| Crystal | Space group | Case | Functional | Remark | Result |
|---|---|---|---|---|---|
| α-cristobalite SiO2(101) with 4.9 single silanols per nm² | - | etch step (*O)SiF3 + HCOOH(g) → *OH + SiF3(OCHO)(g) (HCOOH breaking the last Si-O back bond; once the site has reacted with 2 HF), 1.63 nm² cell | HSE06-D3(BJ)//r2SCAN+rVV10 with a ωB97M-V cluster correction | r2SCAN+rVV10 missed its lab check on barriers; a higher saddle may lie on the way; the saddle covers only a later part of the step; the saddle covers only part of the step; the saddle may be that of another motion | reverse activation energy relative to the adsorbed products 0.46 eV |
| 3-atom niobium cluster supported on hydroxylated α-Al₂O₃(0001) bearing 15.3 bridging OH per square nanometre | - | most favorable adsorption geometry found, cluster unreacted with the surface | r2SCAN+rVV10 | this method missed its lab check; may include a change of the surface itself; rests on an intact structure that is metastable against reacting with the surface | per-atom dissociation energy of the supported cluster into isolated adatoms 1.75 eV; energy to remove one atom from the cluster as an isolated adatom 2.57 eV; E/atom above the bulk metal 3.54 eV; E_bind per atom, free-atom reference (positive = stable) 3.22 eV |
| amorphous InGaZnO4 (cooled at 270 K/ps) | - | Zn atom (bonded to 4 O; 3.95 Å from the defect) at an O vacancy with one H 4.0 Å away (charge -1; as H on metal; the missing O was bonded to 2 In and 1 Ga; the metals nearest to the vacant site are Zn at 1.7 Å, In at 2.0 Å, In at 2.5 Å, Zn at 3.0 Å and Ga at 3.5 Å) | LAK on r2SCAN geometries | such values missed their lab check; a learned potential made the glass; it may ionize in a larger cell; metals trap two of the electrons, and in HSE06 such forms are almost never as stable as charge +1 | ⁶⁷Zn quadrupole coupling constant (C_Q) 28.2 MHz |
| HfO₂ (hafnium oxide) | Pca2₁ | carbon–titanium defect pair (C(O)–Ti(Hf)), charge -1, spin 1/2, on the O site with 3 Hf at a mean 2.10 Å, about C1 symmetry, nucleus: Ti with 1 C at 1.89 Å and 6 O at 2.07 to 2.38 Å, part of the defect, 1.89 Å from the atom with the most spin | PBEsol on HSE06 geometries | transition-metal guests' couplings missed their lab check; this charge is never the stable one; the electron may be partly the host's own; the orbital term is left out, and may be large | A_dip(⁴⁷Ti) (A∥ = A_iso + 2A_dip) 2.73 MHz |
| amorphous InGa₃Zn₂O₈ capped with amorphous HfO₂ | - | Sn on Ga's site with added H (charge +2; 2.3 Å into the amorphous InGa3Zn2O8 from the interface; nearest its centre are O at 1.3 Å, O at 1.8 Å and O at 2.2 Å) in a stack | PBEsol on HSE06 geometries | atoms' shifts narrowly missed their lab check; one small model of the interface; includes a wider rearrangement of the stack; atoms move off their sites | defect-induced initial-state ΔE_B(O 1s) for one atom at a distance of 1.3 Å from the defect center -0.03 eV; defect-induced initial-state ΔE_B(O 1s) for one atom at a distance of 1.8 Å from the defect center 0.61 eV; defect-induced O 1s BE shift without final-state effects (one atom 2.2 Å from the defect center, lower signed value of the 2 site types there) 0.04 eV; defect-induced ΔE_B(O 1s) (initial state, one atom 2.2 Å from the defect center, higher of 2 distinct values there) 0.50 eV; defect-induced Ga 2p BE shift without final-state effects (one atom 2.2 Å from the defect center, lower signed value of the 2 site types there) -0.19 eV; defect-induced ΔE_B(Ga 2p) (initial state, one atom 2.2 Å from the defect center, higher of 2 distinct values there) 0.33 eV |
| amorphous-phase La₂Si₂O₇ | - | reaction La-O + H2 → La-H + H-O of one molecule with one La-O bond, site: 2.64 Å La–O bond (typical), attacked La CN 8 (O), leaving O with 1 Si and 3 La neighbours at 94°, 98° and 113° to the bond, transition state | r2SCAN+rVV10 | a learned potential made the glass; other bonds change too; the attacked bond doesn't fully break | attacked-La Bader charge 2.15 e; Bader charge on the leaving O atom -1.46 e; QTAIM charge of the molecule's attacking H atom -0.62 e; net Bader charge on the transferring H 0.60 e |
| amorphous Ga-Zn oxide (Ga:Zn = 5:1) | - | Ga atom (neighbours O at 1.80, 1.81 and 1.86 Å; nearest metal Ga at 2.62 Å; 1.92 Å from the defect) with the most spin in its sphere at an O vacancy holding one H (charge 0; as H on metal; the missing O was bonded to 2 Ga and 1 Zn; nearest metals Ga at 1.6 Å, Ga at 1.9 Å, Zn at 2.3 Å, Ga at 3.0 Å and Ga at 3.3 Å) | LAK on r2SCAN geometries | not checked against measurements; a learned potential made the glass; the isotropic part lacks core polarization; this form is never the stable one in HSE06 | A_iso(⁶⁹Ga) 1472 MHz; principal ⁶⁹Ga hyperfine coupling constant of smallest magnitude 1397 MHz; intermediate-magnitude ⁶⁹Ga A-tensor principal component 1400 MHz; principal value of A(⁶⁹Ga) with the largest magnitude 1619 MHz |
| reaction Ir(cod)(Cp)* → Ir(cod)* + (Cp)* on Ir(111) precovered with 1.2 (Cp) per nm² | - | 1.61 nm² cell, cod: 1,5-cyclooctadiene | harmonic transition-state theory on rev-vdW-DF2 | this method missed its lab check on clean surfaces' barriers; DFT didn't follow the whole path; may be too fast, as any rise to the separated fragments isn't counted | log10 k_fwd (s⁻¹) at 200 °C 1.1; log10 k_fwd (s⁻¹) at 300 °C 3.1; log10 k_fwd (s⁻¹) at 400 °C 4.5 |
| amorphous oxide of In and Zn in the atomic ratio 1:2 | - | O atom (bonded to 2 In and 2 Zn; 3.29 Å from the defect) at an O vacancy holding one H (charge +1; as H on metal; the missing O was bonded to 2 In and 2 Zn; nearest metals Zn at 1.9 Å, In at 2.1 Å, In at 2.2 Å, Zn at 2.7 Å and Zn at 3.4 Å) | DFT-r2SCAN | such values missed their lab check; a learned potential made the glass; includes a lasting rearrangement of the glass | ¹⁷O QCC (C_Q) 2.28 MHz; electric-field-gradient (EFG) asymmetry η 0.69 |
| one Zn atom on free-standing monolayer GaS with one S vacancy in the upper face | - | - | rev-vdW-DF2 on r2SCAN+rVV10 geometries | the same calculation in r2SCAN+rVV10 missed its lab check; may not be converged; a lower state that displaces an atom of the sheet isn't counted | adsorption energy at the most stable site, relative to the isolated atom (positive = bound) -0.34 eV; energy of the lowest-energy site referenced to the adatom on the pristine sheet 0.45 eV |
| gaseous SiOCl2 | - | name: dichlorooxosilicon | binary-encounter-Bethe (BEB) theory on G0W0 levels//ωB97X-D3(BJ) | not checked against measurements | total cross section for ionization by electron impact at 100 eV 10.2 Å²; total cross section for ionization by electron impact at 200 eV 8.11 Å²; total cross section for ionization by electron impact at 500 eV 4.75 Å²; total cross section for ionization by electron impact at 1000 eV 2.87 Å² |
| interstitial O near the GeO₂/Ge(001) interface | - | 5.2 Å from interface 1 in a-GeO₂, coordinated by 1 Ge and 1 O in the 0 charge state and by 2 Ge in the -2 charge state | HISS | one site in one model; the defect moves or rebonds away from this site; its depth differs with its charge; the same calculation in HSE06 missed its lab check | defect level (0/-2) above E_V of germanium 0.60 eV |
| amorphous Ga-Zn oxide (Ga:Zn = 2:1) | - | Ga atom (bonded to 4 O; 2.63 Å from the defect) at an O vacancy holding one H (charge +1; as H on metal; the missing O was bonded to 2 Ga and 1 Zn; nearest metals Ga at 2.1 Å, Zn at 2.4 Å, Ga at 2.5 Å, Ga at 2.6 Å and Zn at 3.2 Å) | DFT-r2SCAN | not checked against measurements; a learned potential made the glass; without the cell's charged background, about 0.2 eV higher per unit of positive charge; with the core hole its sign may differ | initial-state Ga 1s binding energy relative to the average for gallium in the defect-free film 0.17 eV; Ga 1s binding energy shift in the initial-state approximation, relative to the same atom without the defect 0.34 eV |
| aqueous Si-N bond-breaking etch reaction between two HF molecules and the Si(NH₂)₂(OH)-NH₂ cluster model of SiN_x | - | associative mechanism, 3 additional explicit waters, preformed etchant complex at 1 mol/L | DLPNO-CCSD(T)/CBS//B3LYP-D4 plus ωB97M-V/SMD solvation | this method missed its lab check | free energy of the pre-reaction complex with respect to the isolated reactants at 25 °C -6.7 kJ mol⁻¹; relative Gibbs energy of TS1 (Si-F formation, 25 °C, separated reactants taken as zero) 9.0 kJ mol⁻¹; free energy of intermediate 1 (adduct) at 25 °C with respect to the separated reactants -53.7 kJ mol⁻¹; Gibbs energy ΔG of transition state 2 (transfer of hydrogen) relative to the infinitely separated reactants at 25 °C -45.9 kJ mol⁻¹; ΔG(IM2) relative to isolated reactants (adduct, T = 25 °C) -101.0 kJ mol⁻¹; Gibbs free energy of TS3 (Si-N bond cleavage) relative to the separated reactants at 25 °C -49.0 kJ mol⁻¹ |
| oxygen-deficient ferroelectric o-phase Hf₀.₅Zr₀.₅O₂ (Pca2_1), uncompensated, O-site vacancy fraction 1.56% | - | Hf₁₆Zr₁₆O₆₃ SQS (one configuration), (111) film strained biaxially by 0%, collective polarization reversal, anions crossing the cation planes, Pbcm-mediated | DFT-r2SCAN | the same calculation in r2SCAN+rVV10 missed its lab check; real films switch at far lower fields | intrinsic switching field from the maximum slope of the energy path, forward 16.2 MV/cm; ideal coercive field from the steepest point of the switching energy profile, backward 16.4 MV/cm |
| SH added to a Si dangling bond backed by two N and one O, near the interface between Si₂N₂O and the (001) face of Si | - | z = 3.4 Å into amorphous Si₂N₂O, with z = 0 at interface 2 | DFT-r2SCAN | one site in one model; shallow levels aren't counted; a lower structure may be missing; its depth differs with its charge | stable charge q for E_V ≤ E_F ≤ E_C of Si 0.00 e |
| extra Y atom in amorphous SiO₂ with one OH group per six Si | - | +3 charge state, Fermi level at the middle of the gap, averaged over supercells using the most stable site in each | PBEsol on r2SCAN geometries | not checked against measurements; the glass is a bond-switching model | formation energy in the Y-rich limit (bulk Y reference) -0.40 eV; insertion energy relative to an isolated Y atom -5.01 eV |
| 4H-silicon carbide | P6₃mc | defect pair of a beryllium-on-silicon substitution and a vanadium-on-silicon substitution, 4H polytype, charge 0, spin 1/2, on the hexagonal site of Si and the quasi-cubic site of Si, about C1 symmetry, nucleus: Si with 4 C at 1.86 to 1.90 Å, 1.86 Å from the atom with the most spin, the 2nd highest in isotropic coupling's size of 3 such | PBEsol on HSE06 geometries | - | integrated spin magnetization in the atom's Voronoi volume 0.008 electrons |
| reaction Ni(dmap)2* → Ni(dmap)* + dmap* on Ni/Si-terminated NiSi(111) precovered with 2.6 N(CH3)2 per nm² | - | 1.54 nm² cell, dmap: 1-dimethylamino-2-propoxide | r2SCAN+rVV10//rev-vdW-DF2 | the same calculation in rev-vdW-DF2 missed its lab check on clean surfaces' barriers; the layer rearranges into a higher form than its reference, and a lower one may exist; the clean surface was searched harder than the layer | transition-state destabilization relative to the clean surface, both energies referenced to the gas (positive = less stable) 2.14 eV |
| ZrSiO₄ (zirconium silicate) | I4₁/amd | phosphorus–vacancy defect pair (P(Si)–V(Zr)), charge -3, atom: P with 4 O at 1.50 to 1.58 Å, part of the defect | DFT-r2SCAN | - | ground-state q_Bader(P) 3.76 e |
| germanium-I | - | bismuth–carbon defect pair (Bi(Ge)–C(Ge)), lowest-energy configuration for each charge state | DFT-HSE06 | - | (+1/0) charge transition level above the VBM at -1.5% hydrostatic volume change 0.422 eV; (+1/0) charge transition level above the VBM at +1.5% hydrostatic volume change 0.389 eV; defect level (+1/0) above E_v with -2% biaxial strain in the (001) plane, in the energetically preferred orientation 0.322 eV; defect level (+1/0) above E_v with +2% biaxial strain in the (001) plane, in the energetically preferred orientation 0.190 eV; defect level E(+1/0) − E_v in the most stable orientation, uniaxially stressed along [110] to -1% strain 0.315 eV; defect level E(+1/0) − E_v in the most stable orientation, uniaxially stressed along [110] to +1% strain 0.323 eV |
| C | Fd-3m | interstitial B at the Lomer edge dislocation, Burgers vector 1/2⟨110⟩, line along ⟨110⟩, glide plane (001), core structure: 5/7 ring, one defect per 10.1 Å of line | DFT-r2SCAN | the crystal between the cell's cores is strongly sheared | nearest-neighbor distance of B at the dislocation core, charge state -1 1.62 angstrom; Löwdin Q(B), core site, charge state -1 0.00 e; Hirshfeld-projected atomic moment of boron at the dislocation core for defect charge -1 0.01 μB; lowest-energy site to core center distance (q = -1) 1.5 angstrom; Voronoi excess volume, before segregation, of its most favourable core site at charge -1 18.4 % |
| first intermediate on the reaction path for Hf–O cleavage by HF₂⁻(aq) in HfO₂ modeled as the Hf(OH)F₂-OHf(OH)₃ cluster | - | 3 further explicit waters, etchant at 1 mol/L, a path on which the metal first binds the new group; at this point: with the bond whole and a new group other than water on the metal | B3LYP-D4/C-PCM | - | length of the Hf–O bond to the leaving group 2.153 angstrom |
| gas-phase reaction CH3CH2NH2 → C2H5 + NH2 | - | - | a collision-limit estimate on ωB97M-V//PBE0-D3(BJ) with Lindemann falloff | not checked against measurements | log10 of the upper-bound rate coefficient in s⁻¹ (300 °C, 100 Pa N₂ buffer gas) -13.4 |